| Compound | Space group | Theory | Width of the spectral range with hyperbolic behavior [eV] | CIELAB chroma C*<sub>ab</sub> | L* | a* (+ red, − green) | b* value | Minimum plasma energy over polarizations [eV] |
|---|---|---|---|---|---|---|---|---|
| ThMo<sub>2</sub>SiC | Cmcm | r2SCAN | 0.00 | 2 | 77 | 2 | 2 | 2.25 |
| Ca<sub>2</sub>InN | Cmcm | r2SCAN+rVV10 | 1.19 | 4 | 72 | 3 | 3 | 0.55 |
| SrBi5 | P4/mmm | r2SCAN | 0.00 | 2 | 91 | -1 | 2 | 5.63 |
| MgHgIn | Pnma | r2SCAN | 0.00 | 1 | 92 | 0.00 | -1 | 5.80 |
| LiMg | Fd-3m | r2SCAN | 0.00 | 3 | 91 | -3 | -2 | 5.76 |
| L12 TiPt<sub>3</sub> | - | r2SCAN | 0.00 | 5 | 83 | 2 | -5 | 2.60 |
| YNiTe<sub>4</sub> | P4/nmm | r2SCAN+rVV10 | 1.31 | 12 | 72 | 3 | 12 | 0.21 |
| SrCu<sub>2</sub>Sb<sub>2</sub> | P4/nmm | r2SCAN | 0.53 | 11 | 69 | -3 | -10 | 2.50 |
| AlB2-type MgB<sub>2</sub> | P6/mmm | r2SCAN | 0.00 | 20 | 78 | 6 | 19 | 6.74 |
| CuHg<sub>2</sub>Cl<sub>2</sub> | P-4m2 | r2SCAN | 0.00 | 7 | 72 | 0.00 | 7 | 0.96 |
| ordered Na<sub>0.5</sub>Li<sub>1.5</sub>Hg | P6/mmm | r2SCAN | 0.00 | 15 | 88 | -1 | 15 | 5.38 |
| anti-CdI2-type Ti2O | P-3m1 | r2SCAN+rVV10 | 0.00 | 6 | 76 | 0.00 | 6 | 3.21 |